Relaxed structures from a DFT study of one Ta atom on free-standing monolayer 1H-MoS2 with two S vacancies, one in each face and as close as they can be, at 2% biaxial tension

They can include metastable forms and reference structures, such as a clean host or a free molecule. Learned potentials proposed many of the starting structures, and made any amorphous part.

A slab (Mo27S52Ta, net moment 3 μB), relaxed in r2SCAN+rVV10:
80
Lattice="14.5613 8.407 0 -14.5613 8.407 0 0 0 17" pbc="T T F"
S -1.591 2.937 6.878
S 11.305 8.41 6.94
S -1.644 14.025 6.94
S 1.73 14 6.877
S 1.541 2.74 7.025
S -4.87 2.82 6.979
S 4.811 2.799 7.03
S -9.694 5.618 7
S -6.484 5.632 6.998
S 0 5.642 7
S 3.217 5.585 7.02
S 6.461 5.607 7.023
S 9.699 5.622 7.014
S -3.257 5.669 6.974
S -11.436 8.405 7.025
S -8.134 8.433 7.02
S -4.881 8.449 7.01
S -1.637 8.441 6.995
S 1.616 8.415 6.998
S 4.857 8.395 7.01
S 8.09 8.419 7.008
S -6.494 11.232 7.023
S -3.244 11.236 7.008
S -0.012 11.219 6.979
S 3.263 11.192 6.974
S 6.473 11.209 6.995
Mo -1.687 1.078 8.393
Mo 0.071 14.848 8.393
Mo -6.478 3.755 8.527
Mo -3.248 3.791 8.484
Mo -0.028 3.758 8.521
Mo -8.099 6.556 8.542
Mo -4.868 6.572 8.532
Mo -1.633 6.574 8.526
Mo 1.609 6.554 8.542
Mo 11.351 6.575 8.512
Mo 3.239 9.345 8.532
Mo 6.474 9.347 8.544
Mo -3.248 9.373 8.544
Mo -0.006 9.36 8.527
Mo 9.722 9.365 8.526
Mo 1.64 12.138 8.484
Mo 4.858 12.145 8.526
Mo -1.609 12.177 8.526
Mo 3.222 14.944 8.521
Mo 1.496 0.886 8.597
Mo 3.186 3.715 8.558
Mo 6.446 3.744 8.562
Mo 4.84 6.534 8.555
Mo 8.091 6.557 8.553
Mo -9.77 9.341 8.558
Mo -6.502 9.364 8.554
Mo -4.857 12.168 8.553
S -4.844 2.837 10.041
S -1.644 2.819 10.02
S 0.015 11.233 10.041
S 1.6 14.013 10.019
S 1.529 2.75 10.107
S 4.81 2.799 10.09
S -9.716 5.608 10.063
S -6.477 5.621 10.07
S -3.248 5.631 10.054
S -0.02 5.628 10.063
S 3.207 5.597 10.087
S 6.465 5.616 10.092
S 9.734 5.642 10.069
Ta 14.12 8.174 10.123
S -11.434 8.389 10.107
S -8.129 8.419 10.087
S -4.87 8.433 10.079
S -1.625 8.434 10.07
S 1.611 8.427 10.07
S 4.849 8.412 10.079
S 8.109 8.433 10.078
S 11.443 8.437 10.079
S -6.484 11.23 10.092
S -3.222 11.246 10.078
S 3.234 11.219 10.054
S 6.473 11.223 10.07
S -1.552 14.132 10.078

A slab (Mo27S52Ta, net moment 3 μB), relaxed in r2SCAN+rVV10:
80
Lattice="14.5613 8.407 0 -14.5613 8.407 0 0 0 17" pbc="T T F"
S 1.594 2.913 6.878
S -11.302 8.386 6.94
S -1.727 13.976 6.877
S 1.647 14.001 6.94
S -1.539 2.716 7.025
S -4.808 2.775 7.031
S -9.697 5.598 7.015
S -6.458 5.583 7.024
S -3.215 5.561 7.02
S 0.003 5.618 7.001
S 3.259 5.645 6.975
S 6.487 5.608 6.998
S -8.087 8.395 7.009
S -4.855 8.371 7.01
S -1.614 8.391 6.998
S 1.639 8.416 6.995
S 4.884 8.425 7.01
S 8.137 8.409 7.02
S 11.439 8.381 7.025
S -9.689 11.203 6.98
S -6.47 11.185 6.996
S -3.26 11.168 6.975
S 0.014 11.195 6.979
S 3.246 11.212 7.009
S 6.496 11.207 7.024
S -4.865 14.001 7.001
Mo 1.69 1.053 8.393
Mo -0.069 14.823 8.392
Mo 0.03 3.733 8.521
Mo 3.25 3.767 8.484
Mo -1.607 6.53 8.542
Mo 1.636 6.55 8.527
Mo 4.87 6.548 8.533
Mo 8.102 6.532 8.543
Mo -11.348 6.551 8.513
Mo -9.719 9.341 8.527
Mo -6.472 9.323 8.545
Mo -3.236 9.321 8.533
Mo 0.009 9.335 8.527
Mo 3.25 9.349 8.545
Mo -8.081 12.137 8.528
Mo -4.855 12.121 8.527
Mo -1.638 12.114 8.484
Mo 1.611 12.152 8.526
Mo -3.219 14.92 8.521
Mo -1.494 0.861 8.598
Mo -6.444 3.719 8.562
Mo -3.183 3.691 8.558
Mo -8.088 6.533 8.553
Mo -4.837 6.51 8.555
Mo 6.504 9.34 8.555
Mo 9.773 9.317 8.558
Mo 4.859 12.144 8.553
S 1.647 2.794 10.02
S 4.847 2.813 10.042
S -0.013 11.209 10.042
S -1.597 13.989 10.019
S -1.527 2.725 10.107
S -4.807 2.775 10.09
S -9.732 5.617 10.069
S -6.462 5.592 10.092
S -3.204 5.573 10.087
S 0.023 5.604 10.064
S 3.25 5.607 10.055
S 6.479 5.597 10.07
S -11.44 8.412 10.079
S -8.107 8.409 10.079
S -4.846 8.388 10.079
S -1.608 8.403 10.07
S 1.627 8.41 10.071
S 4.873 8.408 10.079
S 8.132 8.395 10.087
S 11.437 8.365 10.108
S -6.47 11.199 10.071
S -3.231 11.195 10.055
S 3.225 11.222 10.078
S 6.487 11.206 10.092
S -4.842 13.991 10.064
S 1.555 14.108 10.079
Ta 0.446 16.554 10.123

A slab (Mo27S52Ta, net moment 3 μB), relaxed in r2SCAN+rVV10:
80
Lattice="14.5613 8.407 0 -14.5613 8.407 0 0 0 17" pbc="T T F"
S -1.614 2.816 6.939
S 1.611 2.815 6.94
S -11.241 8.312 6.878
S 11.239 8.313 6.878
S -4.86 2.804 6.98
S 4.857 2.804 6.98
S -6.453 5.601 6.995
S -3.229 5.596 7.009
S -0.001 5.6 7.015
S 3.226 5.595 7.009
S 6.451 5.6 6.996
S -8.043 8.389 6.975
S -4.823 8.407 7.01
S -1.608 8.412 7.024
S 1.605 8.411 7.024
S 4.821 8.406 7.01
S 8.041 8.389 6.975
S -6.462 11.203 6.998
S -3.211 11.232 7.02
S -0.001 11.245 7.031
S 3.208 11.232 7.02
S 6.459 11.203 6.998
S -4.868 13.99 7.001
S 4.867 13.989 7.001
S -1.584 14.106 7.026
S 1.583 14.105 7.026
Mo -12.804 9.324 8.393
Mo 12.801 9.327 8.393
Mo -3.232 3.709 8.526
Mo -0.002 3.693 8.512
Mo 3.229 3.708 8.527
Mo -11.312 6.549 8.522
Mo -8.071 6.531 8.527
Mo -4.84 6.53 8.545
Mo 4.838 6.529 8.545
Mo 8.069 6.531 8.527
Mo 11.311 6.549 8.522
Mo -9.674 9.321 8.484
Mo -6.455 9.333 8.533
Mo 6.453 9.333 8.533
Mo 9.672 9.321 8.484
Mo -8.091 12.136 8.527
Mo -4.854 12.14 8.543
Mo 4.852 12.139 8.543
Mo 8.089 12.136 8.527
Mo -1.615 6.526 8.553
Mo 1.613 6.525 8.553
Mo -3.221 9.352 8.555
Mo -0.001 9.356 8.562
Mo 3.218 9.352 8.555
Mo -1.607 12.195 8.559
Mo 1.605 12.194 8.559
Mo 0 15.071 8.599
S -11.317 8.418 10.02
S 11.316 8.419 10.02
S -9.703 11.18 10.042
S 9.7 11.181 10.041
Ta -0.001 0.495 10.122
S -1.568 2.683 10.079
S 1.564 2.681 10.079
S -9.697 5.607 10.064
S -6.464 5.593 10.071
S -3.231 5.571 10.078
S -0.001 5.559 10.069
S 3.228 5.571 10.079
S 6.462 5.593 10.071
S 9.695 5.607 10.064
S -8.081 8.401 10.055
S -4.843 8.405 10.079
S -1.614 8.404 10.093
S 1.611 8.404 10.093
S 4.841 8.405 10.079
S 8.079 8.401 10.055
S -6.475 11.202 10.07
S -3.226 11.235 10.088
S -0.001 11.246 10.09
S 3.224 11.234 10.088
S 6.473 11.202 10.07
S -1.599 14.111 10.108
S 1.598 14.111 10.108
